First-principles data

At the DFT (r2SCAN) level, Ba2SrPt4Sn3 [P-4m2] shows a zz component of the Ba electric-field-gradient tensor in its principal axis system of -5.88 ×10²¹ V/m², a η of the EFG at Ba of 0.43, a Ba quadrupolar coupling constant CQ (absolute value) of 33.6 MHz, a Ba NQR frequency ν_NQR (highest line) of 17.3 MHz, a zz component of the Sr electric-field-gradient tensor in its principal axis system of 9.06 ×10²¹ V/m² and a η of the EFG at Sr of 0.00.
At the r²SCAN+rVV10 level, Cs₂PdBi₂ [Cmcm] shows a zz component of the Bi electric-field-gradient tensor in its principal axis system of 54.8 ×10²¹ V/m², a η of the EFG at Bi of 0.02, a Bi quadrupolar coupling constant CQ (absolute value) of 559 MHz and a Bi NQR frequency ν_NQR (highest line) of 93.2 MHz.
At the DFT (r2SCAN) level, MgZrPd₂Zn₂ [P-3m1] shows a zz component of the Mg electric-field-gradient tensor in its principal axis system of -0.51 ×10²¹ V/m², a η of the EFG at Mg of 0.00, a Mg quadrupolar coupling constant CQ (absolute value) of 2.47 MHz, a Mg NQR frequency ν_NQR (highest line) of 0.742 MHz, a zz component of the Zr electric-field-gradient tensor in its principal axis system of -3.72 ×10²¹ V/m² and a η of the EFG at Zr of 0.00.
According to DFT (r2SCAN), Y₃Mg₃RhIrCu [P-6] has a zz component of the Rh electric-field-gradient tensor in its principal axis system of 5.95 ×10²¹ V/m², a η of the EFG at Rh of 0.00, a zz component of the Cu electric-field-gradient tensor in its principal axis system of 1.44 ×10²¹ V/m², a η of the EFG at Cu of 0.00, a Cu quadrupolar coupling constant CQ (absolute value) of 7.66 MHz and a Cu NQR frequency ν_NQR (highest line) of 3.83 MHz.